DFT results

According to PBEsol+D3, a two-dimensional (2D) nanosheet of rhombohedral Bi2Se3 (1L) has an ionization potential of 5.95 eV.